{"formula": "Br on Te's site in free-standing monolayer 2H-MoTe2", "xc": "HSE06 hybrid DFT", "remark": "a lower bound, as the guest's own compounds aren't counted; not checked against measurements", "zero-charge defect formation energy, molybdenum-rich growth conditions, solid Br as reference phase [eV]": 0.19, "zero-charge defect formation energy, tellurium-rich growth conditions, solid Br as reference phase [eV]": 0.69}
{"formula": "substitutional NH₂ on the Se site in a freestanding 2H-WSe₂ monolayer", "xc": "HSE06 hybrid DFT", "remark": "a lower bound, as the guest's own compounds aren't counted; not checked against measurements", "formation energy for q = 0, W-rich, with μ_N set by N₂ gas and μ_H by H₂ gas [eV]": 0.48, "formation energy for q = 0, Se-rich, with μ_N set by N₂ gas and μ_H by H₂ gas [eV]": 1.45}
{"formula": "Te_S in free-standing monolayer 2H-MoS₂", "xc": "HSE06 hybrid DFT", "remark": "a lower bound, as the guest's own compounds aren't counted; not checked against measurements", "zero-charge defect formation energy, molybdenum-rich growth conditions, solid Te as reference phase [eV]": -0.42, "zero-charge defect formation energy, sulfur-rich growth conditions, solid Te as reference phase [eV]": 1.04}
{"formula": "Fe_S in free-standing monolayer 2H-WS₂", "xc": "r²SCAN+rVV10", "remark": "not checked against measurements", "energy to form the neutral defect with chemical potentials fixed at those of bcc Fe and α-S [eV]": 4.36}
{"formula": "Hf-substitutional Ta in freestanding ML 1T-HfS₂", "xc": "HSE06 hybrid DFT", "remark": "a lower bound, as the guest's own compounds aren't counted; not checked against measurements", "formation energy of the neutral defect under Hf-rich conditions, with μ_Ta referenced to bcc Ta [eV]": 2.40, "formation energy of the neutral defect under S-rich conditions, with μ_Ta referenced to bcc Ta [eV]": -2.92}
{"formula": "vacancy of B beside an adatom of H in free-standing monolayer h-BN", "xc": "rev-vdW-DF2", "remark": "a lower bound, as the guest's own compounds aren't counted; not checked against measurements", "neutral-state formation energy, B-rich, relative to H₂ gas for H [eV]": 7.33, "neutral-state formation energy, N-rich, relative to H₂ gas for H [eV]": 4.78}
{"formula": "Si_Mo in free-standing monolayer 2H-MoSe₂", "xc": "rev-vdW-DF2", "remark": "a lower bound, as the guest's own compounds aren't counted; not checked against measurements", "neutral dopant formation energy in Mo-rich conditions with diamond-structure Si as the dopant reference [eV]": 3.72, "neutral dopant formation energy in Se-rich conditions with diamond-structure Si as the dopant reference [eV]": 1.87}
{"formula": "Ti_ad on free-standing ML InSe", "xc": "r²SCAN+rVV10", "remark": "not checked against measurements", "neutral formation energy referenced to hcp Ti [eV]": 1.84}
{"formula": "substitutional O on the Se site in freestanding GaSe monolayer", "xc": "HSE06 hybrid DFT", "remark": "a lower bound, as the guest's own compounds aren't counted; not checked against measurements", "neutral-state formation energy, Ga-rich, relative to O₂ gas for O [eV]": -2.47, "neutral-state formation energy, Se-rich, relative to O₂ gas for O [eV]": -1.05}